Calculated properties

Within r2SCAN+rVV10, La,Gd-codoped polar orthorhombic (Pca2_1) Hf0.5Zr0.5O2 with La on 3.12% and Gd on 3.12% of the cation sites and compensating vacancies on 1.56% of the O sites (zero stress, single Hf15Zr15LaGdO63 SQS, single domain, axis 1 ∥ long axis, axis 3 ∥ P (fluorite reference)) is found to have a clamped-ion piezoelectric constant e33 of 0.59 C m⁻², an internal-relaxation part of the piezoelectric stress coefficient e33 of -2.21 C m⁻² and a clamped-ion elastic modulus C33 of 423 GPa.

Within r2SCAN+rVV10, the reaction N (adatom) + Si (top layer) → N (top layer) + Si (adatom) (incorporation of an adatom) on clean strained Si(001)-(2×1), ε_∥ = +1.5% (surface supercell of 2.44 nm²) (remark: a bare dimer is flat rather than buckled in some state; on this stretched face a flat dimer may be lower) is found to have a d_avg(N–host) for the N adatom's bonds of 1.65 angstrom and a bond length averaged over the top-layer N atom's bonds to the host lattice of 1.82 angstrom.